{"compound": "Si(100)-(2×1):F with one F per dimer atom", "system": "etch step F2(g) → F (on a further Si and a further Si) + F (on a further Si), with the surface's Si-Si parted (the first reaction of F2 near the C-Si back bond of (*Si)CF3; once the site has reacted with 2 F2; C in place of the reacting Si atom), 1.18 nm² cell", "method": "rev-vdW-DF2//r²SCAN+rVV10", "remark": "not checked against measurements", "adsorption energy E_ads before reaction (negative = exothermic) [eV]": -0.11, "energy of reaction (infinitely separated reactants to product) [eV]": -5.42}
{"compound": "amorphous SiO2 surface bearing 1.4 free OH groups per square nanometer", "system": "etch step (*O)2SiF2 + HF(g) → (*O)SiF3 + *OH (HF breaking the Si-O back bond; once the site has reacted with 1 HF), at the Si that starts bonded to F at 1.58, F at 1.58, O at 1.59 and O at 1.60 Å, whose 1.60 Å bond breaks, 1.45 nm² cell", "method": "HSE06-D3(BJ)//r²SCAN+rVV10 with a ωB97M-V cluster correction", "remark": "not checked against measurements; one patch of a glass that a learned potential made; one site of one small amorphous model; the surface is metastable, as it has a lower form", "adsorption energy E_ads before reaction (negative = exothermic) [eV]": -0.43, "energy of reaction (infinitely separated reactants to product) [eV]": -0.37}